Within evGW0@r2SCAN, O6 Pb1 Sr1 Ti2 in I-42m (at 4 GPa) is found to have a theoretical smallest direct gap of 3.776 eV.